Computed values

- alpha-Sr2VO4 (I4/mmm), +1.5% biaxial strain in the (001) plane, other dimensions held: mBEEF magnetic moment 0.14 μB per atom
- CoRu2Sb (Fm-3m): r2SCAN+SOC magnetic moment 0.57 μB per atom
- HfPdFeGa (I-4m2), shear strain of +3.6% between the [001] and [110] directions: HSE06 hybrid DFT magnetic moment 0.00 μB per atom
- IrSi4O10 (P4/ncc): DD-r2SCANH magnetic moment 0.20 μB per atom
- FeIrCuZn (F-43m): v2-sregTM magnetic moment 0.83 μB per atom
- NiGaSi2O6 (R3), R3 order with 46% unlike pairs: DFT (PBEsol) magnetic moment 0.11 μB per atom
- oxyvanite (trivanadium pentoxide): r2SCAN meta-GGA magnetic moment 0.62 μB per atom
- Fe2Pd3Ni (C2/m): r2SCAN-L magnetic moment 1.30 μB per atom
- C4H16Cl4FeN2 (P21/c): rVV10 magnetic moment 0.15 μB per atom
- Ta2Fe3Co (P63/mmc): DFT (PBEsol) magnetic moment 0.40 μB per atom
- U3RuRh2Sn3 (P-6), +0.5% (0001) biaxial strain: optB88-vdW magnetic moment 0.62 μB per atom
- ErZrCo2 (Fm-3m): PBEsol+SOC magnetic moment 0.87 μB per atom
- Rb2TiH5 (P4/mmm): DFT (PBEsol) magnetic moment 0.12 μB per atom
- TiCo (Pm-3m): HSE12s (remark: doubtful) magnetic moment 0.44 μB per atom
- Nd2CuO4 (I4/mmm), at 4.5 GPa: r2SCAN-L magnetic moment 0.83 μB per atom
- MnTaSe3 (P21/m), external pressure of 2 GPa: rVV10 magnetic moment 0.00 μB per atom